crystal; symmetry; case; functional; remark; result
Sc3S2; R-3m; -; DFT (LDA); doubtful: it includes the strain energy of another functional's geometry; ΔHf -1.69 eV per atom
MgCd2Sc6Al3; C2/m; -; DFT-PBEsol; without LO-TO splitting; highest optical phonon frequency at Γ 318 1/cm
Ag4HgGe2O7; Cc; -; MACE-MPA-0+D3(BJ) (machine-learned potential); -; "Voigt–Reuss–Hill shear modulus 12.43 GPa; E_Hill 35.07 GPa; ν_VRH 0.410; longitudinal acoustic velocity (polycrystalline average) 3.392 km s⁻¹; speed of sound (shear waves, polycrystal) 1.324 km s⁻¹; elastic-constant Debye temperature TD 181.7 K"
GdCo2Ge2; I4/mmm; -; WC; -; "density of states within about 0.4 eV of the Fermi energy 0.724 states/eV per atom; max. atomic spin moment ms 6.955 μ_B"
HfZr2S2Te4; Cm; biaxially strained by -1.2% in the (001) plane; rev-vdW-DF2; -; calculated VBM–CBM gap 0.00 eV
LiNaBi2Te4; P2/m; -; PET-MAD-S 1.6 (machine-learned potential); -; ΔHf -0.63 eV per atom
Ca3Hg2As4; C2/m; -; DFT (LDA); -; ΔHf -0.94 eV per atom
AgYF4; P4/mmm; -; LAK; -; "E_onset (α = 10 μm⁻¹) 6.133 eV; reflectance at 589 nm 5.317 %; refractive index at 589 nm 1.599; absorption index k at 589 nm 0.000; refractive index at 193 nm 1.801; absorption index k at 193 nm 0.262"
Zr2PtNiSi4; Cmc2_1; biaxially strained by +0.75% in the (001) plane; DFT-r2SCAN; -; "density of states within about 0.4 eV of the Fermi energy 0.462 states/eV per atom; strain energy per atom 1.233 meV atom⁻¹; mean in-plane stress (negative in compression) 1.703 GPa"
CuCrO2; P63/mmc; +0.75% biaxial strain in the (0001) plane; PBEsol+DMFT; -; "largest local d moment surviving at long times in the paramagnet 2.923 μ_B; largest instantaneous d-shell moment m_inst 3.065 μ_B"
BeSn2HgSe4; P2/m; -; PET-OMat-S (machine-learned potential); -; mean atomic volume 24.2 Å³/atom
BaPdSiGe2; I4mm; +1.5% biaxial strain in the (001) plane; v2-sregTM; -; density of states within about 0.2 eV of the Fermi energy 0.400 states/eV per atom